According to PBEsol, tetragonal YSc2InN4 (space group P4mm, #99) has a V/N of 12.4 Å³/atom.